First-principles data

compound  symmetry  system  method  remark  result  experimental value
AuI  C2/m  sheet, thickness of 2 layers  HSE06+D3(BJ)  -  electron effective mass 1.19 m₀  -
SrLaO  P-1  neutral La monovacancy (site 2 of 2), 36-atom supercell  HSE06  -  mean density of states in a window of roughly ±0.4 eV centred on EF 0.644 states/eV per atom  -
Ta2NbSi2  P4/mbm  -  WC  -  mean density of states in a window of roughly ±0.2 eV centred on EF 0.616 states/eV per atom  -
Ba8SnGe3P8  P1  -  PET-MAD-S 1.6 (machine-learned potential)  -  K0 38 GPa  -
Ta5S8  C2/m  -  PBEsol  -  theoretical electronic band gap 0.00 eV  -
Fe3CoPtNi3  Fmmm  neutral Pt vacancy, 32-atom cell, from the pure elements  PET-OMat-S (machine-learned potential)  -  defect formation enthalpy ΔHf 2.30 eV  -
TaCoTe2  P21/c  sheet, thickness of 2 layers  HSE06+D3(BJ)  -  work function 4.63 eV  -
Au  R-3m  (0001) face, 14.3 Å thick layer  PBEsol+D3(BJ)  doubtful: it includes the strain energy of another functional's geometry  γ_surf 1.72 J/m^2  Au (Fm-3m): mean surface energy 1.41 J/m² (near melting point)
TaW4S8Se2  P1  As-on-Se substitution (site 2 of 2), substitution level 1/4  rVV10  doubtful: the average over energy may be far from the value at the Fermi level itself, and can even change the other way  mean density of states in a window of roughly ±0.4 eV centred on EF 0.342 states/eV per atom  -
CoPtCu4  P-3m1  (11-20) face, 7.8 Å thick layer  PBEsol  -  γ_surf 2.03 J/m^2  -
HfPtSi2  Pmn21  (010) face, 5.7 Å thick layer  PBEsol  -  γ_surf 1.75 J/m^2  -
Ga8P7As  Fmm2  Sb substituting for P (site 3 of 3), 1 in 14  r2SCAN  -  a-axis lattice constant 7.812 Å; unit-cell parameter b 15.61 Å; cell length c 11.03 Å; ⟨d⟩ from the doped site to its 4 NNs 2.561 Å; volumetric strain based on volume per atom 2.308 %  -